Calculations on an In atom (neighbours O at 2.11, 2.12, 2.19, 2.19 and 2.30 Å; nearest metal Zn at 3.09 Å; 4.18 Å from the defect) at an O vacancy with one H 2.7 Å away (charge 0; as H on metal; the missing O was bonded to 1 In, 1 Ga and 1 Zn; the metals nearest to the vacant site are In at 2.0 Å, Zn at 2.1 Å, Zn at 2.3 Å, Zn at 3.1 Å and In at 3.2 Å) in am-InGaZnO4 with HSE06 on r2SCAN geometries (remark: a learned potential made the glass; the structure isn't a minimum in HSE06; it may ionize in a larger cell; this form is never the stable one in HSE06) yield a net s spin on the atom (in its PAW sphere) of 0.004 electrons, a net p spin on the atom (in its PAW sphere) of 0.001 electrons and a net d spin on the atom (in its PAW sphere) of 0.000 electrons.